Simulation summary

amorphous SiO2 with 4.1 OH per nm², reaction O-H* + HfCl4 → O-HfCl3* + HCl at a full inhibitor layer of CF3COOH (bound by CF3COOH + OH* → C2O2F3* + H2O; 3.4 per nm²), 1.45 nm² cell, gas at 10 Pa
functional: transition-state theory on ωB97M-V//r2SCAN+rVV10
remark: not checked against measurements; one patch of a glass that a learned potential made; the slab has a lower form; with estimated vibrations
log10 of the site-normalized net reaction rate in s⁻¹ at 150 °C, with competing channels neglected: -6.6
log10 of the site-normalized net reaction rate in s⁻¹ at 250 °C, with competing channels neglected: -5.5
log10 of the site-normalized net reaction rate in s⁻¹ at 350 °C, with competing channels neglected: -4.8

hydroxylated m-ZrO2(-111) surface (4.5 bridging OH/nm²), reaction O-H* + Ru(EtCp)2 → O-Ru(EtCp)* + EtCpH (Ru(EtCp)2 = bis(ethylcyclopentadienyl)ruthenium) at a full inhibitor layer of butanal (bound by butanal + H* → C4H9O*; 3.0 per nm²), 1.33 nm² supercell, gas pressure 10 Pa
functional: transition-state theory on optB88-vdW//r2SCAN+rVV10
remark: not checked against measurements; from a constrained structure, not a true saddle; the final products' energy is unknown; with estimated vibrations
log10 of the site-normalized net reaction rate in s⁻¹ at 150 °C, with competing channels neglected: -35.2
log10 of the site-normalized net reaction rate in s⁻¹ at 250 °C, with competing channels neglected: -28.8
log10 of the site-normalized net reaction rate in s⁻¹ at 350 °C, with competing channels neglected: -24.5

Ru(0001) (clean surface), reaction Ru(dmbd)(CO)3 → Ru(dmbd)(CO)3* (between the inhibitors; Ru(dmbd)(CO)3 = tricarbonyl(2,3-dimethylbutadiene)ruthenium) at a full inhibitor layer of (dimethylamino)trimethylsilane (bound by SiMe3(NMe2) → SiC5H14N* + ½ H2; 1.9 per nm²), 1.57 nm² supercell, gas pressure 10 Pa
functional: transition-state theory on r2SCAN+rVV10
remark: not checked against measurements; from a constrained structure, not a true saddle; the inhibitors move aside, over an unknown barrier; the top may be a constrained point on the way into the layer; with estimated vibrations
log10 of the site-normalized net reaction rate in s⁻¹ at 150 °C, with competing channels neglected: -12.0
log10 of the site-normalized net reaction rate in s⁻¹ at 250 °C, with competing channels neglected: -10.2
log10 of the site-normalized net reaction rate in s⁻¹ at 350 °C, with competing channels neglected: -8.9

W(110) (clean surface), reaction MoCl5 → MoCl4* + Cl* at a full inhibitor layer of thiophene (bound by thiophene → C4H4S*; 2.7 per nm²), less one molecule per cell,, 1.48 nm² supercell, gas pressure 10 Pa
functional: transition-state theory on optB88-vdW//r2SCAN+rVV10
remark: not checked against measurements; with estimated vibrations
log10 of the site-normalized net reaction rate in s⁻¹ at 250 °C, with competing channels neglected: 4.1
log10 of the site-normalized net reaction rate in s⁻¹ at 400 °C, with competing channels neglected: 4.1
log10 of the site-normalized net reaction rate in s⁻¹ at 550 °C, with competing channels neglected: 4.0

amorphous HfO2 with 6.7 OH/nm², reaction O-H* + HfCl4 → O-HfCl3* + HCl at a full inhibitor layer of 2,2,6,6-tetramethyl-3,5-heptanedione (enol) (bound by Hthd + OH* → C11H19O2* + H2O; 1.7 per nm²), 1.19 nm² supercell, gas pressure 10 Pa
functional: transition-state theory on rev-vdW-DF2//r2SCAN+rVV10
remark: not checked against measurements; a surface atom is drawn up, over an unknown barrier; an unconfirmed saddle; one patch of a glass that a learned potential made; with estimated vibrations
log10 of the site-normalized net reaction rate in s⁻¹ at 150 °C, with competing channels neglected: -9.2
log10 of the site-normalized net reaction rate in s⁻¹ at 250 °C, with competing channels neglected: -7.7
log10 of the site-normalized net reaction rate in s⁻¹ at 350 °C, with competing channels neglected: -6.7

β-Si3N4(0001) with 6.0 OH and 6.0 NH per nm², reaction O-H* + Ru(EtCp)(NC4H4) → O-Ru(EtCp)* + pyrrole (Ru(EtCp)(NC4H4) = (ethylcyclopentadienyl)(pyrrolyl)ruthenium), 1.50 nm² cell, gas at 10 Pa
functional: transition-state theory on optB88-vdW//r2SCAN+rVV10
remark: r2SCAN+rVV10 missed its lab check on sticking probabilities; the slab has a lower form
log10 of the site-normalized net reaction rate in s⁻¹ at 150 °C, with competing channels neglected: -4.0
log10 of the site-normalized net reaction rate in s⁻¹ at 250 °C, with competing channels neglected: -2.5
log10 of the site-normalized net reaction rate in s⁻¹ at 350 °C, with competing channels neglected: -1.5
log10 of the site-normalized net reaction rate in s⁻¹ at 450 °C, with competing channels neglected: -1.1

Cu2O(100) with 5.6 bridging OH per nm² (a model of copper's native oxide), reaction Hf(NMe2)4 → Hf(NMe2)3* + NMe2* (Hf(NMe2)4 = tetrakis(dimethylamido)hafnium) at a full inhibitor layer of 3-hexyne (bound by hexyne + H* → C6H11*; 2.8 per nm²), 1.43 nm² cell, gas at 10 Pa
functional: transition-state theory on optB88-vdW//r2SCAN+rVV10
remark: not checked against measurements; a higher saddle may lie on the way; a product has no bond to the surface, and might desorb; a surface atom is drawn up, over an unknown barrier; an unconfirmed saddle; the product can fall back, so it assumes a further step that takes 1 s; with estimated vibrations
log10 of the site-normalized net reaction rate in s⁻¹ at 150 °C, with competing channels neglected: -26.3
log10 of the site-normalized net reaction rate in s⁻¹ at 250 °C, with competing channels neglected: -23.5
log10 of the site-normalized net reaction rate in s⁻¹ at 350 °C, with competing channels neglected: -22.6

Mo(110) (clean surface), reaction MoO2Br2 → MoO2Br* + Br* at a full inhibitor layer of bis(dimethylamino)dimethylsilane (bound by SiMe2(NMe2)2 → SiC6H17N2* + ½ H2; 2.0 per nm²), less one molecule per cell,, 1.54 nm² supercell, gas pressure 10 Pa
functional: transition-state theory on optB88-vdW//r2SCAN+rVV10
remark: not checked against measurements; an unconfirmed saddle; other bonds change too; the product can fall back, so it assumes a further step that takes 1 s; with estimated vibrations
log10 of the site-normalized net reaction rate in s⁻¹ at 250 °C, with competing channels neglected: 1.1
log10 of the site-normalized net reaction rate in s⁻¹ at 400 °C, with competing channels neglected: 0.8
log10 of the site-normalized net reaction rate in s⁻¹ at 550 °C, with competing channels neglected: 0.7

pristine TiN(100), reaction acetone → C3H5O* + H* (by C-H scission, with the H going to the surface's N), 1.16 nm² supercell, gas pressure 10 Pa
functional: transition-state theory on r2SCAN+rVV10
remark: this method missed its lab check on sticking probabilities; its electronic state is in doubt; the product can fall back, so it assumes a further step that takes 1 s; with estimated vibrations
log10 of the site-normalized net reaction rate in s⁻¹ at 150 °C, with competing channels neglected: -4.7
log10 of the site-normalized net reaction rate in s⁻¹ at 250 °C, with competing channels neglected: -5.8
log10 of the site-normalized net reaction rate in s⁻¹ at 350 °C, with competing channels neglected: -7.0
log10 of the site-normalized net reaction rate in s⁻¹ at 450 °C, with competing channels neglected: -7.9

amorphous Al2O3 with 7.2 OH/nm², reaction CH3S* + H2 → MeSH + H* at a full inhibitor layer of methanethiol (bound by MeSH + OH* → CH3S* + H2O; 4.5 per nm²), 1.11 nm² supercell, gas pressure 10 Pa
functional: transition-state theory on rev-vdW-DF2//r2SCAN+rVV10
remark: r2SCAN+rVV10 missed its lab check on layers' densities and losses; one patch of a glass that a learned potential made; the slab has a lower form
log10 of the site-normalized net reaction rate in s⁻¹ at 150 °C, with competing channels neglected: -15.0
log10 of the site-normalized net reaction rate in s⁻¹ at 250 °C, with competing channels neglected: -11.6
log10 of the site-normalized net reaction rate in s⁻¹ at 350 °C, with competing channels neglected: -9.4
log10 of the site-normalized net reaction rate in s⁻¹ at 450 °C, with competing channels neglected: -7.7

amorphous TiO2 with 4.1 OH per nm², reaction O-[C5H13O2Si]* + HfCl4 → O-HfCl3* + [C5H13O2Si]Cl* at a full inhibitor layer of trimethoxy(propyl)silane (bound by Si(nPr)(OMe)3 + H* → SiC5H13O2* + CH4O; 2.0 per nm²), less one molecule per cell,, 1.46 nm² cell, gas at 10 Pa
functional: transition-state theory on ωB97M-V//r2SCAN+rVV10
remark: not checked against measurements; one patch of a glass that a learned potential made; other bonds change too; the product can fall back, so it assumes a further step that takes 1 s; with estimated vibrations
log10 of the site-normalized net reaction rate in s⁻¹ at 150 °C, with competing channels neglected: -16.3
log10 of the site-normalized net reaction rate in s⁻¹ at 250 °C, with competing channels neglected: -13.2
log10 of the site-normalized net reaction rate in s⁻¹ at 350 °C, with competing channels neglected: -11.0

bare Cu(111), reaction Hf(OiPr)4 → C12H27HfO4* + H* (by C-H scission; Hf(OiPr)4 = tetraisopropoxohafnium) at a full inhibitor layer of butanethiol (bound by BuSH → C4H9S* + ½ H2; 6.1 per nm²), less one molecule per cell,, 1.48 nm² cell, gas at 10 Pa
functional: transition-state theory on r2SCAN+rVV10
remark: not checked against measurements; a surface atom is drawn up, over an unknown barrier; an unconfirmed saddle; assumes that the H is carried off; with estimated vibrations
log10 of the site-normalized net reaction rate in s⁻¹ at 150 °C, with competing channels neglected: -17.4
log10 of the site-normalized net reaction rate in s⁻¹ at 250 °C, with competing channels neglected: -14.9
log10 of the site-normalized net reaction rate in s⁻¹ at 350 °C, with competing channels neglected: -13.1

OH-terminated a-WO3 (4.1 OH/nm²) as a model for tungsten native oxide, reaction O-H* + Ru(acac)3 → O-Ru(acac)2* + Hacac (Ru(acac)3 = tris(acetylacetonato)ruthenium), 1.46 nm² supercell, gas pressure 10 Pa
functional: transition-state theory on optB88-vdW//r2SCAN+rVV10
remark: r2SCAN+rVV10 missed its lab check on sticking probabilities; a higher saddle may lie on the way; an unconfirmed saddle; one patch of a glass that a learned potential made
log10 of the site-normalized net reaction rate in s⁻¹ at 150 °C, with competing channels neglected: 2.3
log10 of the site-normalized net reaction rate in s⁻¹ at 250 °C, with competing channels neglected: 3.7
log10 of the site-normalized net reaction rate in s⁻¹ at 350 °C, with competing channels neglected: 3.1
log10 of the site-normalized net reaction rate in s⁻¹ at 450 °C, with competing channels neglected: 2.2

amorphous Ta2O5 with 4.7 OH/nm², reaction O-H* + hexyne → O-(hexyne·H)* (hexyne = 3-hexyne), 1.27 nm² supercell, gas pressure 10 Pa
functional: transition-state theory on optB88-vdW//r2SCAN+rVV10
remark: r2SCAN+rVV10 missed its lab check on sticking probabilities; a lower path may exist; one patch of a glass that a learned potential made; the saddle may be that of another motion; the slab has a lower form
log10 of the site-normalized net reaction rate in s⁻¹ at 150 °C, with competing channels neglected: -5.6
log10 of the site-normalized net reaction rate in s⁻¹ at 250 °C, with competing channels neglected: -4.8
log10 of the site-normalized net reaction rate in s⁻¹ at 350 °C, with competing channels neglected: -4.2
log10 of the site-normalized net reaction rate in s⁻¹ at 450 °C, with competing channels neglected: -3.8

Si(100)-(2×1) with Cl-Si-Si-Cl surface dimers (one Cl per dimer atom), reaction AsH3 → AsH2* + H* (opening one of the surface's Si-Si bonds), 1.18 nm² supercell, gas pressure 10 Pa
functional: transition-state theory on optB88-vdW//r2SCAN+rVV10
remark: r2SCAN+rVV10 missed its lab check on sticking probabilities; the product can fall back, so it assumes a further step that takes 1 s; with estimated vibrations
log10 of the site-normalized net reaction rate in s⁻¹ at 150 °C, with competing channels neglected: -20.8
log10 of the site-normalized net reaction rate in s⁻¹ at 250 °C, with competing channels neglected: -16.7
log10 of the site-normalized net reaction rate in s⁻¹ at 350 °C, with competing channels neglected: -15.2
log10 of the site-normalized net reaction rate in s⁻¹ at 450 °C, with competing channels neglected: -14.8